Simulation summary

BaSi2O5 in Pnma, neutral O vacancy by r2SCAN -> ΔM_tot per vacancy 0.00 μB
V2IrB2 in Pnnm by r2SCAN -> incompressibility 297 GPa
HgCd3Te4 in I-42m by r2SCAN+rVV10 -> E_f -0.43 eV atom⁻¹
Y3HgSe2 in Immm by r2SCAN+rVV10 -> modulus of rigidity 41 GPa, Young's modulus (Y) 105 GPa
Rh2Pd3 in R-3m by r2SCAN -> modulus of rigidity 77 GPa, Young's modulus (Y) 206 GPa
Hf3ZrC4 in Pm-3m, neutral V(C) defect, C-rich chemical potentials by r2SCAN -> E_f 1.43 eV
inverse spinel NiFe2O4 in Imma by HSE06 -> magnetic moment per atom 0.29 μ_B/atom; vs observed: NiFe2O4 (inverse spinel, Fd-3m): saturation moment per atom 0.321 μB (saturation at absolute zero)
TiZn16Ge15As8P24 in P1 by r2SCANh -> E_f -0.29 eV atom⁻¹
TbFeSi in P4/nmm by r2SCAN -> density 7.38 g/cm³, energy relative to competing phases 53 meV per atom, total DOS at the Fermi energy 0.79 per eV per atom
WAlSi(11-20) surface in P3_212 by LDA -> surface formation energy 2.58 J m⁻²
Hf3TaFe8 in P3m1 by r2SCAN -> modulus of rigidity 96 GPa, Young's modulus (Y) 239 GPa
La17Sn6ReO36 in P1 by HSE06 -> computed direct gap E_g^dir 1.88 eV
Ca2GeO4 in Pbam, (111) surface by r2SCAN+rVV10 (remark: about 1.6 eV more on a face of like energy) -> electron affinity χ from a semilocal functional 2.09 eV, ionization energy (IE) calculated with a semilocal XC functional 5.54 eV
Mg4In5Ga in P-1 by r2SCAN+rVV10 -> elongation ratio of the Wulff shape 1.06, Wulff shape flatness 1.03, dominant facet family's share of the equilibrium crystal shape (ECS) area 21 %, area-weighted mean surface energy from the Wulff construction 0.638 J m⁻², formation energy of a 5-nanometer particle 0.027 eV atom⁻¹, ECS sphericity 0.91
half-Heusler YPdSb by r2SCAN+rVV10 -> density 7.49 g/cm³, energy relative to competing phases -129 meV per atom, E_coh 5.09 eV atom⁻¹
thortveitite-type Mg2As2O7 in C2/m by r2SCAN -> magnetic moment per atom 0.00 μ_B/atom